DFT results

r2SCAN+rVV10 gives sodium manganese dioxide (space group Cmcm) an elastic shear modulus of 24.4 GPa and a modulus of elasticity in tension of 64.8 GPa. r2SCAN+rVV10 predicts that chromium(II) sulfide (space group Cccm) has a max. atomic moment of 3.29 μB, a saturation magnetic polarisation J_s of 0.00 T and an energy of the lowest non-ferromagnetic order relative to the ferromagnetic state of -19 meV per magnetic atom. In the lab, CrS (C2/c) shows an ordered moment of 3.4 μB (for Cr, 77 K). HSE gives BiGaO₃ (space group Cm) a computed bandgap of 3.3 eV. r²SCAN predicts that Sr₂LaNbO₆ (space group Pc) has a total magnetic moment per atom of 0.0 μ_B/atom. r2SCAN with spin-orbit coupling predicts that IrPSe (space group P213) has a valley splitting Δ_v of the valence band edge at the r²SCAN level of 0.000 meV. r²SCAN predicts that Hf2NbCo4RhB2 (space group P4/mbm) has a density of 10.77 g/cm^3, a cohesive energy per atom of 6.05 eV per atom and an electronic DOS g(E_F) of 0.498 per eV per atom. r²SCAN predicts that GdRh₂Al₃ (space group P6/mmm) has a computed bandgap of 0.0 eV. r²SCAN predicts that NaLiPbO₃ (space group C2/c) has an E_form of -1.5 eV per atom.